Q: What does HSE06+D3 give for orthorhombic ordered Ge0.25Si0.75C in #31?
A: The theoretical energy band gap is 3.19 eV.

Q: What does r²SCAN+rVV10 give for Sn2Se3 in Pnma?
A: The theoretical energy band gap is 0.67 eV.

Task: estimate the HSEsol result for ScAlO3 perovskite in #62.
Answer: theoretical energy band gap 6.60 eV

Q: What does r²SCAN+rVV10 give for trigonal NaBa2PI2 in #164?
A: The theoretical energy band gap is 1.68 eV.

Q: What does HSE06 give for NdP2 in P21/c (remark: 4f levels left out)?
A: The theoretical energy band gap is 0.00 eV.

Q: What does HSE06 give for tetragonal SiS2 in #122?
A: The theoretical energy band gap is 4.75 eV.

Task: estimate the r²SCAN+U result for tetragonal AlTi14NbO32 in #119 (no spin).
Answer: theoretical energy band gap 2.78 eV

Q: What does r²SCAN+U give for CaMnO4 in I41/amd?
A: The theoretical energy band gap is 0.25 eV.